DFT results

At the r2SCAN+rVV10 level, hexagonal SrPtP in P6₃/mmc shows an energy of formation of -1.23 eV/atom.